We ran r2SCAN+rVV10 shifted to the HSE06 gap on C15H9F5N2O in No. 2 and found that its νd is 4.2.
When substitutional Mn on the Zr site (Mn_Zr) in 1T-ZrSe2 (optimal growth conditions for forming the defect) is calculated with r2SCAN+rVV10 with HSE06 band edges, the E_f(q = 0, EF = E_VBM) is 0.70 eV and the E_f(q = -1, EF = E_VBM) is 1.20 eV.
We ran r2SCAN with spin–orbit coupling on RbGdF4 in No. 123 and found that its magnetocrystalline anisotropy constant is -0.16 MJ/m³ and its MCA energy is -0.10 meV per magnetic atom.
We ran r2SCAN with spin–orbit coupling on Ti3Fe2Co in No. 164 and found that its magnetocrystalline anisotropy constant is 0.0004 MJ/m³ and its MCA energy is 0.0001 meV per magnetic atom.
We ran DFT-r2SCAN on Pt9Cu2Au in No. 123 and found that its gold electric field gradient (Vzz) is 2.48 ×10²¹ V/m², its Au quadrupolar asymmetry parameter ηQ is 0.00, its magnitude of CQ(Au) is 32.8 MHz and its highest-frequency Au NQR line is 16.4 MHz.
When Fe3Ga2 in C2/m is calculated with DFT-r2SCAN, the 3d-projected electron count per Fe site in the occupied bands is 6.8, the Fe 3d-band center vs. EF (occupied states) is -2.66 eV, the 4s-projected electron count per Ga site in the occupied bands is 1.2, the Ga 4s-band center vs. EF (occupied states) is -7.48 eV, the 4p-projected electron count per Ga site in the occupied bands is 2.6 and the Ga 4p-band center vs. EF (occupied states) is -4.24 eV.
When substitutional C on the O site (C_O) in GeO2 glass is calculated with DFT-HSE06 (remark: this method missed its lab check; a learned potential made the glass), the site-to-site standard deviation of the vertical transition level (+1 → +2) relative to the valence band maximum is 0.43 eV, the site-to-site standard deviation of the vertical transition level (-1 → 0) relative to the valence band maximum is 0.92 eV and the site-to-site standard deviation of the vertical transition level (-2 → -1) relative to the valence band maximum is 0.40 eV.
We ran r2SCAN with spin–orbit coupling on TaCoIr in No. 12 and found that its local orbital moment on Ta with [0.02 0 1] as the spin quantisation axis is -0.001 μ_B, its local orbital moment on Ir with [0.02 0 1] as the spin quantisation axis is 0.012 μ_B, its local orbital moment on Ta with [1 0 0.30] as the spin quantisation axis is 0.010 μ_B and its local orbital moment on Ir with [1 0 0.30] as the spin quantisation axis is 0.016 μ_B.